crystal & space group & case & theory & result \\
\hline
SiGe & C2/m & -0.75% biaxial strain in the (100) plane & PET-OMat-S (machine-learned potential) & strain energy 1.252 meV atom⁻¹; avg. in-plane stress (+ = tension) -1.244 GPa \\
Ba2TiSnO6 & P4/mmm & biaxial ε∥ = +0.5%, (001) plane & GGA-PBEsol & strain energy 0.564 meV atom⁻¹; avg. in-plane stress (+ = tension) 1.579 GPa \\
TiNb2CN2 & Imm2 & +2.25% uniaxial strain along [001], other dimensions held & PET-OMAD-S (machine-learned potential) & strain energy 7.238 meV atom⁻¹; uniaxial stress σ (positive in tension) 9.803 GPa \\
ordered W0.75Mo0.25SSe & Pmm2 & biaxial ε∥ = +2%, (010) plane & PBE+D3(BJ) & strain energy 11.43 meV atom⁻¹; avg. in-plane stress (+ = tension) 4.897 GPa \\
Be3Ti & R-3m & +0.8% uniaxial deformation along [11-20] & CHGNet 0.3.0 (machine-learned potential) & strain energy 0.267 meV atom⁻¹; uniaxial stress σ (positive in tension) 1.059 GPa \\
Ni3Bi4 & C2/m & biaxial ε∥ = +2%, (001) plane & SevenNet-l3i5 (machine-learned potential) & strain energy 4.281 meV atom⁻¹; avg. in-plane stress (+ = tension) 1.590 GPa \\
10H-zinc(II) sulfide & - & +1.5% uniaxial deformation along [11-20] & PET-OMat-S (machine-learned potential) & strain energy 1.331 meV atom⁻¹; uniaxial stress σ (positive in tension) 1.394 GPa \\
SrCaNi5Zn5 & Cmm2 & +1.5% uniaxial deformation along [100] & MACE-MPA-0 (machine-learned potential) & strain energy 0.968 meV atom⁻¹; uniaxial stress σ (positive in tension) 1.275 GPa \\
CdHgZnTe3 & Imm2 & biaxial ε∥ = +3%, (001) plane & CHGNet 0.3.0 (machine-learned potential) & strain energy 1.751 meV atom⁻¹; avg. in-plane stress (+ = tension) 0.279 GPa \\
InS & - & sheet, +1.5% uniaxial strain in its plane, at right angles to a shortest lattice vector & GGA-PBEsol & strain energy 0.963 meV atom⁻¹; 2D uniaxial stress σ (positive in tension) 0.858 N/m \\
In4GaPAs4 & R3m & -2.4% uniaxial strain along [0001] & GGA-PBEsol & strain energy 4.761 meV atom⁻¹; uniaxial stress σ (positive in tension) -2.351 GPa \\
RuSbAs & Pmn21 & biaxial ε∥ = +2%, (010) plane & GGA-PBE & strain energy 13.17 meV atom⁻¹; avg. in-plane stress (+ = tension) 5.257 GPa \\